Computed values

We ran PET-MAD-S 1.6 (machine-learned potential) on BeCN2 (I-4m2, #119) and found that its shear modulus (VRH average) is 26.83 GPa, its Young's modulus E in the Hill approximation is 75.53 GPa, its C11 is 219.9 GPa, its C12 is 20.15 GPa, its C13 is 104.3 GPa and its C33 is 482.8 GPa.
We ran r2SCAN on Ge substituting for Si in CaNi3Si2 (P6/mmm) (1 in 12) and found that its unit-cell parameter a is 5.184 Å, its c is 3.579 Å, its mean distance between the dopant and its 6 nearest neighbours is 2.376 Å and its atomic volume change ΔΩ/Ω_0 is 0.656 %.